At the r2SCAN level, a neutral vacancy on the Se sublattice in Nb4S2Se2Ta (C2/m, no. 12) (27-atom cell) shows a mean outward shift of the defect site's first shell of neighbours of 0.010 Å and a largest shift of a host atom of 0.097 Å. According to r2SCAN, a neutral vacancy on the Au sublattice (next to 6 Au and 6 Pt) in Au5Pt4 (I4/mmm, no. 139) (27-atom cell) has a mean outward shift of the defect site's first shell of neighbours of -0.058 Å and a largest shift of a host atom of 0.152 Å.